Computed values

compound	system	functional	remark	result
Si_2O≡Si dangling bond near the Si(001)/Al₂O₃ interface	0.6 Å into the Si from interface 1, the upper (001) face of Si against Al2O3, total charge 0, reaction: Si-H + H′2 → Si-H′ + HH′	r2SCAN meta-GGA	one path at one site in one model; the same calculation in HSE06 missed its lab check	E(initial) w.r.t. isolated passivated site (q = 0) + gas-phase H₂ 0.13 eV; saddle-point energy measured from the neutral passivated site and a gas-phase H₂ molecule at infinite separation 2.22 eV; final-state energy relative to the isolated neutral passivated site and gas-phase H₂ 0.13 eV
a Si dangling bond (backed by two Si and one O) near the interface of HfO2 on Si(001)	0.6 Å into the Si from interface 2, the lower (001) face of Si against HfO2, total charge 0, reaction: Si-H + H′2 → Si-H′ + HH′	r²SCAN+rVV10	one path at one site in one model; the reactants have a lower arrangement; the same calculation in HSE06 missed its lab check	E(initial) w.r.t. isolated passivated site (q = 0) + gas-phase H₂ 0.39 eV
a C dangling bond (backed by three Si) near the interface of SiO2 on the polar faces of 4H-SiC	0.8 Å into the 4H-SiC from interface 2, the C face, (000-1), of 4H-SiC against SiO2, total charge 0, reaction: C-H + H′2 → C-H′ + HH′	HSE06 hybrid DFT	one path at one site in one model; this method missed its lab check	E(initial) w.r.t. isolated passivated site (q = 0) + gas-phase H₂ 0.05 eV; saddle-point energy measured from the neutral passivated site and a gas-phase H₂ molecule at infinite separation 3.47 eV; final-state energy relative to the isolated neutral passivated site and gas-phase H₂ 0.05 eV
Si₄O₅N₂ on (001) silicon	Si dangling bond (backed by three Si, a model of the Pb1 centre) near the interface, 1.0 Å into the Si from interface 2, total charge 0, reaction: Si-H + H′2 → Si-H′ + HH′	r²SCAN+rVV10	one path at one site in one model; an end point may not be fully relaxed; the same calculation in HSE06 missed its lab check	E(initial) w.r.t. isolated passivated site (q = 0) + gas-phase H₂ 0.33 eV; saddle-point energy measured from the neutral passivated site and a gas-phase H₂ molecule at infinite separation 3.53 eV; final-state energy relative to the isolated neutral passivated site and gas-phase H₂ 0.33 eV
three-Ga-backed N dangling-bond trap near Si$_3$N$_4$ on polar-face Al$_{0.25}$Ga$_{0.75}$N	0.9 Å into the Al0.25Ga0.75N from interface 2, the N face, (000-1), of Al0.25Ga0.75N against Si3N4, total charge 0, reaction: N-H + H′2 → N-H′ + HH′	HSE06 hybrid DFT	one path at one site in one model; an end point may not be fully relaxed; not checked against measurements	E(initial) w.r.t. isolated passivated site (q = 0) + gas-phase H₂ 0.88 eV
N dangling bond bonded to three Ga in the Al$_2$O$_3$/GaN(0001) interfacial region	1.1 Å into the GaN from interface 2, the N face, (000-1), of GaN against Al2O3, total charge 0, reaction: N-H + H′2 → N-H′ + HH′	r2SCAN meta-GGA	one path at one site in one model; not checked against measurements	E(initial) w.r.t. isolated passivated site (q = 0) + gas-phase H₂ 0.97 eV; saddle-point energy measured from the neutral passivated site and a gas-phase H₂ molecule at infinite separation 2.80 eV; final-state energy relative to the isolated neutral passivated site and gas-phase H₂ 0.97 eV
an O dangling bond (backed by two Hf) near the interface of amorphous HfO2 on monolayer WSe2	1.5 Å into the amorphous HfO2 from interface 1, total charge 0, reaction: O-H + H′2 → O-H′ + HH′	HSE06+D3(BJ)	one path at one site in one model; not checked against measurements	E(initial) w.r.t. isolated passivated site (q = 0) + gas-phase H₂ -0.18 eV; saddle-point energy measured from the neutral passivated site and a gas-phase H₂ molecule at infinite separation 1.80 eV; final-state energy relative to the isolated neutral passivated site and gas-phase H₂ -0.10 eV
Ga dangling bond back-bonded to three N atoms near the interface of Si₃N₄ on the polar faces of GaN	0.6 Å into the GaN from interface 1, the Ga face, (0001), of GaN against Si3N4, total charge 0, reaction: Ga-H + H′2 → Ga-H′ + HH′	RPBE	one path at one site in one model; not checked against measurements	E(initial) w.r.t. isolated passivated site (q = 0) + gas-phase H₂ 1.23 eV; saddle-point energy measured from the neutral passivated site and a gas-phase H₂ molecule at infinite separation 2.39 eV; final-state energy relative to the isolated neutral passivated site and gas-phase H₂ 1.23 eV
N dangling bond bonded to two Si, close to the interface of Si₂N₂O on (001) Si	4.7 Å into the amorphous Si2N2O from interface 2, total charge 0, reaction: N-H + H′2 → N-H′ + HH′	HISS	one path at one site in one model; not checked against measurements	E(initial) w.r.t. isolated passivated site (q = 0) + gas-phase H₂ 0.81 eV; saddle-point energy measured from the neutral passivated site and a gas-phase H₂ molecule at infinite separation 3.77 eV; final-state energy relative to the isolated neutral passivated site and gas-phase H₂ 0.81 eV
an N dangling bond (backed by two Ga and one Al) near the interface of Al2O3 on Al0.25Ga0.75N(0001)	1.1 Å into the Al0.25Ga0.75N from interface 2, the N face, (000-1), of Al0.25Ga0.75N against Al2O3, total charge 0, reaction: N-H + H′2 → N-H′ + HH′	HISS	one path at one site in one model; not checked against measurements	E(initial) w.r.t. isolated passivated site (q = 0) + gas-phase H₂ 1.36 eV; saddle-point energy measured from the neutral passivated site and a gas-phase H₂ molecule at infinite separation 4.27 eV; final-state energy relative to the isolated neutral passivated site and gas-phase H₂ 1.36 eV
AsGaIn≡As• near Al₂O₃ on As-terminated In₀.₅Ga₀.₅As(001)	1.3 Å into the In0.5Ga0.5As from interface 1, the upper As-terminated (001) face of In0.5Ga0.5As against Al2O3, total charge 0, reaction: As-H + H′2 → As-H′ + HH′	HISS	one path at one site in one model; not checked against measurements	E(initial) w.r.t. isolated passivated site (q = 0) + gas-phase H₂ 0.12 eV; saddle-point energy measured from the neutral passivated site and a gas-phase H₂ molecule at infinite separation 2.65 eV; final-state energy relative to the isolated neutral passivated site and gas-phase H₂ 0.68 eV
Ga DB (As_2O back-bonded) near Al₂O₃/GaAs(001) with Ga termination	0.8 Å into the GaAs from interface 1, the upper cation-terminated (001) face of GaAs against Al2O3, total charge 0, reaction: Ga-H + H′2 → Ga-H′ + HH′	HISS	one path at one site in one model; the start was held apart, and is no minimum; not checked against measurements	E(initial) w.r.t. isolated passivated site (q = 0) + gas-phase H₂ 1.67 eV
Si•(O₂Si) dangling bond near the Si(001)/SiO₂ boundary in interface model 2	0.9 Å into the amorphous SiO2 from interface 1, total charge 0, reaction: Si-H + H′2 → Si-H′ + HH′	r²SCAN+rVV10	one path at one site in one model; the same calculation in HSE06 missed its lab check	E(initial) w.r.t. isolated passivated site (q = 0) + gas-phase H₂ -0.01 eV; saddle-point energy measured from the neutral passivated site and a gas-phase H₂ molecule at infinite separation 2.22 eV; final-state energy relative to the isolated neutral passivated site and gas-phase H₂ -0.12 eV
•O≡Hf3 center near the interface of a-HfO₂ with single-layer MoS₂	1.8 Å into the amorphous HfO2 from interface 1, total charge 0, reaction: O-H + H′2 → O-H′ + HH′	HSE06+D3(BJ)	one path at one site in one model; not checked against measurements	E(initial) w.r.t. isolated passivated site (q = 0) + gas-phase H₂ 0.10 eV; saddle-point energy measured from the neutral passivated site and a gas-phase H₂ molecule at infinite separation 0.98 eV; final-state energy relative to the isolated neutral passivated site and gas-phase H₂ 0.19 eV
a Si dangling bond (backed by two Ge and one O) near the interface of HfO2/SiO2 on Si0.75Ge0.25(001) strained to Si	0.4 Å into the Si0.75Ge0.25 from interface 4, the lower (001) face of Si0.75Ge0.25 against SiO2, total charge 0, reaction: Si-H + H′2 → Si-H′ + HH′	RPBE	one path at one site in one model; the reactants have a lower arrangement; the same calculation in HSE06 missed its lab check	E(initial) w.r.t. isolated passivated site (q = 0) + gas-phase H₂ 0.81 eV
O dangling bond (backed by one Ge) near the interface of GeO2 on Ge(001)	5.0 Å into the amorphous GeO2 from interface 2, total charge 0, reaction: O-H + H′2 → O-H′ + HH′	HISS	one path at one site in one model; not checked against measurements	E(initial) w.r.t. isolated passivated site (q = 0) + gas-phase H₂ -0.02 eV; saddle-point energy measured from the neutral passivated site and a gas-phase H₂ molecule at infinite separation 3.02 eV; final-state energy relative to the isolated neutral passivated site and gas-phase H₂ -0.02 eV
•Si≡O3 defect near the interface of SiO₂ on Si-strained Si₀.₇₅Ge₀.₂₅(001)	3.6 Å into the amorphous SiO2 from interface 2, total charge 0, reaction: Si-H + H′2 → Si-H′ + HH′	r²SCAN+rVV10	one path at one site in one model; the same calculation in HSE06 missed its lab check	E(initial) w.r.t. isolated passivated site (q = 0) + gas-phase H₂ 0.18 eV; saddle-point energy measured from the neutral passivated site and a gas-phase H₂ molecule at infinite separation 2.53 eV; final-state energy relative to the isolated neutral passivated site and gas-phase H₂ -0.09 eV
Si dangling bond back-bonded to two Si and one O near the interface of the HfO₂/SiO₂/Si(001) stack	0.5 Å into the Si from interface 4, the lower (001) face of Si against SiO2, total charge 0, reaction: Si-H + H′2 → Si-H′ + HH′	RPBE	one path at one site in one model; the reactants have a lower arrangement; the same calculation in HSE06 missed its lab check	E(initial) w.r.t. isolated passivated site (q = 0) + gas-phase H₂ 0.81 eV